| formula | theory | electron-phonon coupling constant λ | electrons' mean free path at 300 K [nm] |
|---|---|---|---|
| bcc Ba | DFT-r2SCAN | 0.218 | 13.93 |